Mg2SnSiO6 [R3]
functional: PBEsol0
calculated band gap: 5.8 eV

SnZr2WS8 [P3m1]
functional: GFN1-xTB (tight binding)
remark: doubtful: it relaxed to a cell whose proportions differ from the given one's by over 8%
density of states within about 0.4 eV of the Fermi level: 0.402 states/eV per atom
shear modulus (Hill average): 16.72 GPa
Young's modulus (Hill average): 45.01 GPa
elastic constant C11: 101.3 GPa
elastic constant C12: 26.67 GPa
elastic constant C13: 29.26 GPa

GeS3SeSn [No. 156]
functional: r2SCAN+rVV10
energy of formation: -0.4 eV/atom

α-CoNaO2, at 10 GPa
functional: LDA (VWN)
remark: doubtful
mean electron mass: 1.10 m_e

Si4Ta2TiV [No. 10]
functional: PBE
volume: 16 Å³/atom

BaPSe3 [P21/c], +1.6% uniaxial strain along [001], other dimensions held
functional: PBE
remark: doubtful
mean electron mass: 1.19 m_e

TlInP2 [R3m], +2% biaxial strain in the (11-20) plane
functional: PBE
lattice constant a: 4.320 Å
lattice constant c: 21.32 Å
density: 5.599 g/cm³
mean distance to the nearest neighbour: 2.621 Å
shortest distance from P to its first shell of neighbours: 2.612 Å
longest distance from P to its first shell of neighbours: 2.685 Å

Mn2SeTe [No. 187]
functional: PET-OMat-S (machine-learned potential)
bulk modulus: 31 GPa

BiSb5Se9, nanosheet, +1.6% in-plane uniaxial strain perpendicular to the shortest lattice vector
functional: PBEsol
remark: doubtful: the k-points may have missed a band edge, or a crossing of bands
ionization energy: 5.5 eV

Li2PNbS6 [R3], +1% uniaxial strain along [1-100]
functional: PBE+D3(BJ)
mean electron mass: 1.39 m_e

GeN2Sn [No. 122], at 16 GPa
functional: PBEsol
density of states within about 0.2 eV of the Fermi level: 0.034 states/eV per atom

Cs2F5OV [No. 63]
functional: PBE+U
volume: 22 Å³/atom